{"formula": "Ti4MnIn3", "sg": "P4/mmm", "xc": "DFT (r2SCAN)", "free-carrier plasma frequency [eV]": 2.80, "square root of the mean-square Fermi velocity [×10⁵ m/s]": 3.02, "ρλ [×10⁻¹⁶ Ω m²]": 20.3, "smallest principal plasma frequency [eV]": 1.59, "ħω_p (max) [eV]": 3.24, "electrical resistivity times electron mean free path (ρ·λ) for transport along the best axis [×10⁻¹⁶ Ω m²]": 15.5}
{"formula": "BaAuBi", "sg": "I4_1md, no. 109", "xc": "r²SCAN+rVV10", "free-carrier plasma frequency [eV]": 1.20, "square root of the mean-square Fermi velocity [×10⁵ m/s]": 3.94, "ρλ [×10⁻¹⁶ Ω m²]": 160, "smallest principal plasma frequency [eV]": 1.08, "ħω_p (max) [eV]": 1.41, "electrical resistivity times electron mean free path (ρ·λ) for transport along the best axis [×10⁻¹⁶ Ω m²]": 143}